Simulation summary

Compound  Symmetry  System  Functional  Result
SnCaO3  I4/mcm  fixed SrSnO3 cell  DFT (PBEsol)  computed smallest valence-to-conduction band gap at the same k-point 1.811 eV
Zn6S5Te  C2  -  r2SCAN meta-GGA  mean bond length between the Zn site and its 4 nearest neighbours 2.389 Å
InFe3  Fm-3m  -  DFT (PBEsol)  total magnetic moment per atom 1.7 μB/atom
O  P4_2/mnm  under 1.5 GPa  ωB97X  maximum local spin moment 0.838 μB
Cu2Rh5Mn  I4/mmm  -  DFT (PBEsol)  density of states within about 0.2 eV of the Fermi energy 0.969 states/eV per atom; spin polarization ratio near the Fermi energy 24.59 %; maximum local spin moment 2.377 μB
ZrTiIr4Cu2  P4/mmm  +2% biaxial strain in the (100) plane  r2SCAN meta-GGA  density of states within about 0.4 eV of the Fermi energy 0.716 states/eV per atom; strain energy per atom 11.05 meV per atom; average in-plane stress (tensile positive) 6.142 GPa
VNb7  P4/mmm  -  HSE06 hybrid DFT  E_f 0.0 eV atom⁻¹
C2H12N12O4  C2/c  under 2 GPa  HSE06+D3  computed band gap 3.3 eV